Formula; Symmetry; Case; Functional; Remark; Result
Sr2ScSbO6(11-3) surface; P2_1/c, No. 14; -; DFT-r2SCAN; -; surface energy per unit area 1.48 J m⁻²
fcc Co(111) surface; -; -; RPBE; -; ΔE_O (RPBE) 0.025 eV
zinc-blende AlN(331) surface; -; -; DFT-r2SCAN; may be polar; surface energy per unit area 3.30 J m⁻²
Mg2Cd3TeS4; I-4m2; -; r2SCAN+rVV10; -; magnetic moment per atom 0.00 μB/atom
CuNi2O4; P-1, No. 2; -; DFT-r2SCAN; -; calculated band gap 0.00 eV
Y7AlCr8Te8O48; P-1; (01-11) surface; r2SCAN+U; may be polar; surface energy per unit area 1.26 J m⁻²
Nb4AlC2; P63/mmc; -; DFT-r2SCAN; -; volume 14.4 Å^3/atom
RbSr23Zr4O32; Cmmm, No. 65; -; r2SCAN0; the magnetic order is undecided; "maximum local magnetic moment 0.48 μB; magnetic polarization J 0.01 T"
Sc8HfN6; R-3, No. 148; -; r2SCAN+rVV10; -; formation energy per atom -1.79 eV per atom
ilmenite-type ZnSnO3; R-3; face: (0 1 2); a search for surface states (r2SCAN); -; "calculated total extent of surface states into the band gap 0.33 eV; calculated intrusion of filled surface bands into the bulk gap 0.30 eV; calculated intrusion of empty surface bands into the bulk gap 0.02 eV"
AgHg2InSe4(20-1) surface; Cm, No. 8; -; r2SCAN+rVV10; -; surface energy per unit area 0.31 J m⁻²
ScCu4Al; Cmmm, No. 65; element: Sc; r2SCAN, harmonic; -; RMS displacement of Sc along one axis at 298 K (r2SCAN) 0.101 Å